compound & space group & case & theory & result \\
\hline
calcium magnesium orthosilicate olivine & - & neutral Ca-site vacancy, calcium chemical potential at its upper limit & r²SCAN & unrelaxed formation energy 12.06 eV \\
In2Cu2O5 & Pna21, No. 33 & neutral In-site vacancy, lattice site 4a (0.21 0.29 0.39), μ_In at the In-rich limit & r²SCAN & unrelaxed formation energy 8.11 eV \\
Ru2CrSn & Fm-3m & neutral Cr vacancy, Cr-rich & r²SCAN & unrelaxed formation energy 3.00 eV \\
Gd2BaO4 & Pnma, No. 62 & neutral Gd-site vacancy, Gd-rich chemical potential, lattice site 4c, frac. coords. [0.08, 0.25, 0.39] & r²SCAN & unrelaxed formation energy 14.35 eV \\
c-Zr3N4 & I-43d & neutral Zr vacancy, Zr-rich & r²SCAN & unrelaxed formation energy 11.70 eV; change of net moment 0.0 μB \\
PdTh2Pm & Cmcm, No. 63 & neutral Pm-site vacancy, promethium chemical potential at its upper limit & r²SCAN & unrelaxed formation energy 2.93 eV \\
rutile tin(IV) oxide & - & neutral Sn-site vacancy, tin chemical potential at its upper limit & r²SCAN & unrelaxed formation energy 13.70 eV; change of net moment 2 μB \\
Al2GaCo5B2 & P4/mbm, No. 127 & neutral Al-site vacancy, aluminum chemical potential at its upper limit & r²SCAN & unrelaxed formation energy 3.28 eV \\
TaFeTe3 & P21/m, No. 11 & neutral Ta-site vacancy, tantalum chemical potential at its upper limit & r²SCAN+rVV10 & unrelaxed formation energy 3.12 eV \\
In2TiO5 & Pnma & neutral Ti vacancy, Ti-rich & r²SCAN & unrelaxed formation energy 17.32 eV; change of net moment 2 μB \\
chalcopyrite cadmium silicon diarsenide & - & neutral Si-site vacancy, silicon chemical potential at its upper limit & r²SCAN & unrelaxed formation energy 3.90 eV \\
Al2CoMn & P4/mmm, No. 123 & neutral Mn-site vacancy, manganese chemical potential at its upper limit & r²SCAN & unrelaxed formation energy 1.45 eV \\